{"formula": "am-InGaZnO4", "case": "Ga atom (bonded to 5 O; 3.66 Å from the defect) at interstitial H (charge +1; as a hydroxyl; nearest metals Ga at 2.3 Å, Zn at 2.6 Å, In at 2.8 Å, In at 2.9 Å and In at 3.0 Å)", "xc": "HSE06 on r2SCAN geometries", "remark": "such values missed their lab check; a learned potential made the glass; includes a lasting rearrangement of the glass", "NQCC C_Q for Ga-71 [MHz]": 5.9}